Calculated properties

Task: estimate the r2SCAN+rVV10 result for an F atom (bonded to Nb; accepting an H bond from O; one of 4 alike) of intact adsorbed NbF5 on hydroxylated α-cristobalite SiO2(101) (single silanols, 4.9 OH/nm²) (adsorbed at an areal density of 0.61/nm²).
Answer: d(F–Nb) 1.90 angstrom, H···A distance as acceptor A in O–H···A 1.95 angstrom and vertical distance above the highest heavy atom of the adsorbate-free surface 1.2 angstrom